InGa4As2Sb3 (space group F222), Zn substituting for Ga (site 2 of 2), 1 in 12
functional: HSE06
calculated width of the largest electronic gap close to EF: 0.385 eV
calculated energy gap between occupied and unoccupied states: 0.000 eV

La5YSb6 (space group C2/m), neutral Cu interstitial, 36-atom cell
functional: HSE06
DOS within ~0.4 eV of EF: 0.116 states/eV per atom